Computed values

## Mg$_3$ZrIn$_4$ [No. 139]
r2SCAN results
resistivity times mean free path along worst axis: 18.3 ×10⁻¹⁶ Ω m²

## Ni5Zn4In [P4/mmm]
r2SCAN results
resistivity times mean free path along worst axis: 13.1 ×10⁻¹⁶ Ω m²

## CsRb$_2$ZnF$_6$ [No. 14]
r2SCAN results
resistivity times mean free path along worst axis: 65.9 ×10⁻¹⁶ Ω m²
spin polarisation of current: -100 %

## MgTi$_4$Te$_8$ [No. 166]
r2SCAN+rVV10 results
resistivity times mean free path along worst axis: 261 ×10⁻¹⁶ Ω m²
spin polarisation of current: 26 %